breaking of the Si-N bond by F⁻(aq) in silicon nitride modeled as the cluster Si(NH<sub>2</sub>)(OH)<sub>2</sub>-NHSiH<sub>3</sub>, with 3 extra explicit water molecules and 1 M etchant, via an associative route other than the lowest route identified by ωB97M-V/SMD//B3LYP-D4 (remark: this method missed its lab check; ωB97M-V's Si-N barriers are far below those from measured etch rates) → Gibbs free energy of activation ΔG‡ at 25 °C for the greatest climb from the reactants or any previously reached minimum 75.4 kJ/mol
Si-I, As at an interstitial site, charge 0, spin 1/2, about Cs symmetry, nucleus: Si with 1 As at 2.27 Å and 3 Si at 2.28 to 2.37 Å, 2.27 Å from the atom with the most spin by DFT-HSE06 (remark: the isotropic part lacks core polarization) → ²⁹Si Fermi contact term 3.86 MHz, ²⁹Si dipolar hyperfine coupling T (A∥ = a<sub>iso</sub> + 2T) -10.5 MHz
7 at.% F-doped silica glass (SiOF) modeled as Si<sub>36</sub>F<sub>8</sub>O<sub>68</sub>, reaction Si-O + H2 → Si-H + H-O of one molecule with one Si-O bond, attack on Si bonded to 4 O, cleaving one 1.63 Å bond to O that bridges 2 Si at 123°, site chosen for low product energy by transition-state theory on r²SCAN+rVV10 (remark: not checked against measurements; the glass is a bond-switching model; may be several orders of magnitude too high; no tunnelling or back reaction) → log10(k/s⁻¹) at 25 °C, with the molecule already next to the bond -26.6, log10 of the rate in s⁻¹, normalized per bond, at the equilibrium gas loading for 1 bar and 25 °C -32.0
the gas-phase dissociative ionization e⁻ + TaO2Br → TaO2 + Br⁺ + 2 e⁻ by B2GP-PLYP-D3(BJ)//ωB97X-D3(BJ) (remark: not checked against measurements) → thermodynamic threshold energy at 0 K 15.64 eV